ordered In₀.₂₅Ga₀.₇₅As (space group #25), -0.5% equibiaxial strain in (010) by GFN1-xTB (tight binding) => lowest optical-branch frequency at the BZ center (negative for an imaginary mode) 36.13 cm-1
sodium lithium nitride (Na₂LiN₉) (space group #12) by GGA-PBEsol => lowest optical-branch frequency at the BZ center (negative for an imaginary mode) 78.20 cm-1, mean electronic dielectric constant ε∞ 2.537, directionally averaged long-wavelength refractive index 1.593
platinum arsenide (PtAs₂) (space group #205) by GGA-PBEsol => lowest optical-branch frequency at the BZ center (negative for an imaginary mode) 101.1 cm-1, orientation-averaged phonon thermal conductivity at 300 K 29.11 W/m·K, average lattice thermal conductivity of the isotopically pure crystal at 300 K 29.27 W/m·K [measured: thermal conductivity 40 W/(m K) (300 K)]
niobium silicide (NbSi₂) (space group #63), +1.2% equibiaxial strain in (001) by HSE => lowest optical-branch frequency at the BZ center (negative for an imaginary mode) 100.8 cm-1
intermetallic Fe₂Cu₃ (space group #139) by GGA-PBEsol => lowest optical-branch frequency at the BZ center (negative for an imaginary mode) 117.2 cm-1
Ti (space group #191), uniaxial [1-100] strain of +2.4% by r²SCAN => lowest optical-branch frequency at the BZ center (negative for an imaginary mode) 121.9 cm-1
intermetallic Ni₂Al₃ (space group #194) by GGA-PBEsol => lowest optical-branch frequency at the BZ center (negative for an imaginary mode) 86.86 cm-1
strontium calcium bismuth oxide (Sr₃Ca₂Bi₂O₂) (space group #115) by GGA-PBEsol => lowest optical-branch frequency at the BZ center (negative for an imaginary mode) -48.64 cm-1
InSbTe₃ (space group #160), applied [1-100]–[0001] shear of +3% by r²SCAN+D3(BJ) => lowest optical-branch frequency at the BZ center (negative for an imaginary mode) 31.48 cm-1
ordered In₀.₂₅Ga₀.₇₅P₀.₅Sb₀.₅ (space group #6), uniaxial [100] strain of -1.5% by SevenNet-l3i5 (machine-learned potential) => lowest optical-branch frequency at the BZ center (negative for an imaginary mode) 38.81 cm-1
CGe₃ (space group #115) by GFN1-xTB (tight binding) => lowest optical-branch frequency at the BZ center (negative for an imaginary mode) 78.90 cm-1
indium telluride (In₂Te₅) (space group #87), biaxially strained by -4.5% in the (001) plane, cell otherwise fixed by HSE => lowest optical-branch frequency at the BZ center (negative for an imaginary mode) 43.46 cm-1
yttrium zinc copper silicide (YZnCuSi₂) (space group #119) by GGA-PBEsol => lowest optical-branch frequency at the BZ center (negative for an imaginary mode) 76.33 cm-1, phonon-induced electrical resistivity parallel to the basal plane at 300 K 25.47 micro-ohm cm, 300 K lattice-scattering resistivity along c 20.78 micro-ohm cm, total EPC strength λ 0.352, electron mean free path at 300 K 8.689 nm
magnesium scandium selenide (MgScSe₂) (space group #166) by HISS => lowest optical-branch frequency at the BZ center (negative for an imaginary mode) 133.2 cm-1
GeF4 (space group I-43m), at 4 GPa by HSE06+D3 (remark: doubtful: two programs disagree under rVV10) => lowest optical-branch frequency at the BZ center (negative for an imaginary mode) 169.3 cm-1
ordered Ba₀.₅Ca₀.₅HfO₃ (space group #44) by GGA-PBEsol => lowest optical-branch frequency at the BZ center (negative for an imaginary mode) -65.13 cm-1, mean electronic dielectric constant ε∞ 4.632, directionally averaged long-wavelength refractive index 2.152
MgNb2Si2 (space group P4/mbm) by GGA-PBEsol => lowest optical-branch frequency at the BZ center (negative for an imaginary mode) 115.5 cm-1, phonon-induced electrical resistivity parallel to the basal plane at 300 K 51.38 micro-ohm cm, 300 K lattice-scattering resistivity along c 16.94 micro-ohm cm, total EPC strength λ 0.366, electron mean free path at 300 K 5.668 nm
In4NAs3 (space group R3m), -2.4% biaxial strain in the (0001) plane by PET-OMat-S (machine-learned potential) => lowest optical-branch frequency at the BZ center (negative for an imaginary mode) 31.73 cm-1
MoPt3Zn2 (space group P4/mmm) by HSE => lowest optical-branch frequency at the BZ center (negative for an imaginary mode) 53.40 cm-1
SnSc2Te4 (space group R-3m) by rVV10 => lowest optical-branch frequency at the BZ center (negative for an imaginary mode) 39.44 cm-1
ClF₅ (space group #36) by r²SCAN+D3(BJ) => lowest optical-branch frequency at the BZ center (negative for an imaginary mode) -25.40 cm-1
HfGeS₂ (space group #166) by PET-OMat-S (machine-learned potential) => lowest optical-branch frequency at the BZ center (negative for an imaginary mode) 57.56 cm-1
ordered Cs₀.₇₅Rb₁.₂₅S (space group #6) by HSE => lowest optical-branch frequency at the BZ center (negative for an imaginary mode) 27.05 cm-1
francium cesium chloride (FrCs₃Cl₄) (space group #65) by r²SCAN => lowest optical-branch frequency at the BZ center (negative for an imaginary mode) 25.25 cm-1, mean electronic dielectric constant ε∞ 2.345, directionally averaged long-wavelength refractive index 1.531